DFT results

ordered ZnAl1.5In0.5O4 (R-3m)
functional: PBEsol
remark: without LO-TO splitting
highest zone-center phonon frequency: 690 cm-1

ordered BeSe0.25Te0.75 (P-4m2), under 2 GPa
functional: HSE06
computed smallest direct gap: 2.527 eV

ordered Na0.5Li0.5Se (P-6m2)
functional: SevenNet-l3i5 (machine-learned potential)
formation energy: -0.9 eV/atom

LiCaScF6 (P-6)
functional: HSE06
computed band gap: 8.7 eV